Simulation summary

Formula & Symmetry & System & Functional & Remark & Result \\
\hline
4H-SiC(0001̄) with bilayer-height steps and H termination away from the reaction site & - & reaction F* + H* → HF(g) (recombinative desorption) at an atom of a step's edge and the lower terrace's nearest (Si-F and C-H), 2.62 nm² surface cell & r²SCAN+rVV10 & the saddle may be that of another motion & Bader net atomic charge on the reacting Si atom, transition state 2.91 e; Bader net atomic charge on the reacting C atom, transition state -2.81 e; Bader net atomic charge on the reacting F atom, transition state -0.79 e; Bader net atomic charge on the reacting H atom, transition state 0.73 e \\
TiCu2P & I41/amd & r2SCAN structure & HSE06 + Boltzmann transport with a constant mean free path & the same calculation in r2SCAN missed its lab check; the mean Hall coefficient's sign depends on the scattering that is assumed & ordinary Hall effect (OHE) coefficient in a weak a-axis magnetic field at 295 K (negative for electrons) -0.275 ×10⁻¹⁰ m³/C; ordinary Hall coefficient R_0 in the low-field limit (T = 295 K, H ∥ c, negative for electrons) -3.19 ×10⁻¹⁰ m³/C; direction-averaged ordinary low-field Hall coefficient R_H at 295 K (negative for electrons) -1.25 ×10⁻¹⁰ m³/C \\
AlN & P63mc & Mg on Al's site at the inversion domain boundary of the type IDB* on (10-10), charge -1 & HSE06 on r²SCAN geometries & not checked against measurements & E_seg at the site nearest the fault plane, negative for binding -0.077 eV \\
the gas-phase dissociative electron attachment e⁻ + BH(AsH3) → BH⁻ + AsH3 & - & - & ωB97M-V//ωB97X-D3(BJ) & not checked against measurements; a ground state's spin is unsure; a species has a lower, rearranged form; the neutral has a lower form & thermochemical threshold E_th(0 K) 0.03 eV \\
amorphous In-W oxide (In:W = 14:1) & - & - & r2SCAN & a learned potential made the glass; not checked against measurements & 5-fold coordinated W fraction 17 %; 6-fold coordinated W fraction 79 %; 7-fold coordinated W fraction 4 % \\
amorphous InGaZnO₄ cooled from the melt at 3 K/ps & - & Ga atom (bonded to 4 O at 1.80 to 1.90 Å), defect-free quenched configuration #3 & HSE06 on r²SCAN geometries & such values missed their lab check; a learned potential made the glass & C_Q (e²qQ/h) of ⁷¹Ga -21.6 MHz \\
a-Si₃N₄ with 4.3 NH₂/nm² and 4.3 NH/nm² & - & bis(ethylcyclopentadienyl)ruthenium adsorbed on a full inhibitor layer of pivalic acid (bound by tBuCOOH + NH2* → C5H9O2* + NH3; 3.4 per nm²), less one molecule per cell,, 1.16 nm² supercell & r²SCAN+rVV10 & one patch of a glass that a learned potential made; the slab has a lower form & nearest-neighbour distance from the molecule's H to inhibitor O 2.30 Å; precursor Ru height relative to the top of the undisturbed layer (highest heavy atom) 0.5 Å; adsorbate net charge from Bader analysis 0.00 e \\
a-Al₂O₃ with an OH site density of 7.2 sites/nm² & - & reaction [CH3O3S]* + MoCl5 → Cl* + [CH3O3S]MoCl4 at a full inhibitor layer of methanesulfonic acid (bound by MeSO3H + OH* → CH3SO3* + H2O; 3.6 per nm²), at a gas pressure of 10 Pa, in a 1.11 nm² simulation cell & transition-state theory on optB88-vdW//r²SCAN+rVV10 & not checked against measurements; from a constrained structure, not a true saddle; one patch of a glass that a learned potential made; the slab has a lower form; the true top may be higher; with estimated vibrations & k_B T² d ln k/dT for the reaction from the adsorbed state at 400 °C 1.24 eV; log10(k/s⁻¹) from the adsorbed state at 400 °C 3.9; log10 of the reactive sticking coefficient at 400 °C -7.6 \\